| crystal | space group | system | theory | remark | result |
|---|---|---|---|---|---|
| Si substituting for Cu at the coincidence interface of Al-terminated θ-CuAl2(001) with Ti(0001) | - | 1.08 nm² of interface per solute atom, supercell with 3:15 surface cells, rotation angle 15°, in-plane strains in Ti of 0.1% and -3.6% | RPBE | not checked against measurements; an idealized interface, with no sites tried inside the Ti; the partner has distorted; the interface was relaxed in a higher electronic state; the solute relaxes over 1 Å off that site | ΔE$_{seg}$ for the lowest-energy segregation site, bulk CuAl$_{2}$ substitutional reference (negative = attractive) -1.08 eV |
| a-GaZnO (Ga:Zn = 5:1) | - | Ga atom (with a share of the trapped electrons; neighbours O at 1.84, 1.91 and 1.95 Å; nearest metal Ga at 2.39 Å; 2.47 Å from the defect) at interstitial H (charge -1; as a hydroxyl; nearest metals Ga at 2.3 Å, Ga at 2.5 Å, Ga at 2.6 Å, Zn at 2.7 Å and Ga at 2.9 Å) | r²SCAN | such values missed their lab check; a learned potential made the glass; metals trap two of the electrons | C_Q(⁷¹Ga) -31.5 MHz; η$_{Q}$ 0.70 |
| SnS$_{2}$ under ZrSSe (Se-Zr-S from the bottom), AbC BaC-stacked bilayer | - | atomic planes listed from the bottom, A/B/C for anions, layers strained to share one in-plane unit cell | DFT-LDA | not checked against measurements | E$_{tot}$ − E$_{tot}$(AbC AcB stacking) -17.91 meV per unit cell; interlayer spacing d (between the facing atomic planes) 2.800 angstrom; change in electrostatic potential from the bottom vacuum to the top vacuum -33.1 mV; ω$_{shear}$ (rigid layers) 21.4 1/cm; wavenumber of the rigid-layer breathing mode 38.4 1/cm |
| a-GaZnO (Ga:Zn = 1:5) | - | Zn atom (bonded to 3 O; 3.61 Å from the defect) at an O vacancy (charge 0; the missing O was bonded to 4 Zn; nearest metals Zn at 1.6 Å, Zn at 1.7 Å, Zn at 1.7 Å, Zn at 2.0 Å and Zn at 3.1 Å) | r²SCAN | not checked against measurements; a learned potential made the glass; with the core hole its sign may differ | initial-state Zn 1s core-level shift (CLS) from the mean Zn binding energy in the defect-free film 0.81 eV; initial-state Zn 1s core-level binding energy shift relative to the same atom in the defect-free structure 0.01 eV |
| (100)-oriented Si$_{0.5}$Ge$_{0.5}$ with a 2×1 surface whose dimer atoms each carry one Cl | - | etch step (*Ge)SiCl3 + *Ge-Cl → *Ge + *Ge + SiCl4(g) (SiCl4 leaving, with a neighbour's Cl; once the site has reacted with 2 Cl2), at the Si that starts bonded to Cl at 2.07, Cl at 2.07, Cl at 2.08, Cl at 2.68 and Ge at 2.55 Å, whose 2.55 Å bond breaks, 1.22 nm² cell | r2SCAN+rVV10 | includes the strain of a crowded layer; its k-points omit Γ, so the gap may be too wide; one random arrangement of the alloy | HOMO level of the slab before the etch step (E$_{vac}$ = 0) -6.47 eV; E$_{LUMO}$ − E$_{vac}$ of the slab before reaction -4.92 eV |
| 4H-SiC | P63mc | N on C's site next to a vacancy of C, on the hexagonal site of C and the quasi-cubic site of C, net spin 0 μB at charge +1 and 1 μB at charge 0, in a metastable form at charge +1 | HSE | such values missed their lab check | E$_{rel}$ (q = +1, from the q = 0 geometry) 0.56 eV; Huang-Rhys parameter for charge state +1, from the relaxed geometry of charge state 0 13; accepting-mode phonon energy ħΩ for charge state +1, along the +1/0 configuration coordinate 38 meV; E$_{rel}$ (q = 0, from the q = +1 geometry) 0.59 eV; Huang-Rhys parameter for charge state 0, from the relaxed geometry of charge state +1 13; accepting-mode phonon energy ħΩ for charge state 0, along the +1/0 configuration coordinate 42 meV |
| CdTe (F-43m) with Li on 3.12% of the Cd sites (4.5×10²⁰ cm⁻³) | - | periodic array of neutral dopants, at the undoped r2SCAN+rVV10 lattice, no spin-orbit coupling | HSE06 on r2SCAN geometries | not checked against measurements | shift of the valence band maximum on doping, referenced to the host atomic cores 0.043 eV; spectral weight retained by the valence band edge 99 %; fraction of the valence band edge state on lithium 0.2 %; shift of the conduction band minimum on doping, referenced to the host atomic cores 0.090 eV; Bloch spectral weight of the CB edge 98 %; fraction of the conduction band edge state on lithium 0.3 % |
| trigonal divanadium nitride | P$\bar{3}$1m | Cd atom occupying a vanadium lattice site (Cd$_{\mathrm{V}}$) | optB86b-vdW on r2SCAN geometries | not checked against measurements | defect formation energy of dissolved Cd, chemical potentials fixed by bulk Cd and bulk V 4.31 eV |
| substitutional defect Hf_Se in an unsupported 2H-MoSe$_{2}$ sheet one monolayer thick | - | - | dielectric-dependent range-separated hybrid r2SCAN | such values missed their lab check | donor level (+1/0) above E$_{v}$ 0.50 eV; donor ionization energy (+1/0) 1.94 eV; (+1/0) transition level referenced to vacuum -5.49 eV |
| Ce-doped antipolar orthorhombic Pbca ZrO$_{2}$ with 6.25% of the cation sites occupied by Ce | - | epitaxial constraint: polar phase (111), biaxial strain +1%, orientation of lowest energy for this phase, 1 SQS, Zr$_{30}$Ce$_{2}$O$_{64}$ | GGA-PBEsol | not checked against measurements | computed band gap (counting any defect levels) 2.1 eV |
| surface step Nb(CH$_{3}$)$_{3}$Cl$_{2}$* + H* → Nb(CH$_{3}$)$_{2}$Cl$_{2}$* + CH$_{4}$* on the Si-terminated NbSi$_{2}$(10$\bar{1}$2) surface carrying 9.8 preadsorbed H per nm² | - | A = 1.53 nm² | harmonic transition-state theory on RPBE//rev-vdW-DF2 | the layer rearranges into a higher form than its reference, and a lower one may exist; may be too fast, as any rise to the separated fragments isn't counted | log10 of the forward reaction rate per site in s⁻¹ at unit coverages and 200 °C 9.5; log10 of the forward reaction rate per site in s⁻¹ at unit coverages and 300 °C 10.3; log10 of the forward reaction rate per site in s⁻¹ at unit coverages and 400 °C 10.8 |
| a-InZnO (In:Zn = 5:1) | - | O atom (neighbours Zn at 1.99 Å (which has 4 O), In at 2.09 Å (6 O), In at 2.18 Å (5 O), In at 2.41 Å (6 O); 2.6 Å from the defect) at interstitial H (charge -1; as H on metal; nearest metals In at 1.9 Å, In at 2.0 Å, In at 2.9 Å, In at 3.1 Å and In at 3.3 Å) | r2SCAN ΔSCF | not checked against measurements; a learned potential made the glass; usually not the lowest form at this charge; includes a lasting rearrangement of the glass; without the cell's charged background, about 0.2 eV higher per unit of positive charge | ΔE$_{B}$(O 1s) with respect to the pristine-film O average -0.26 eV |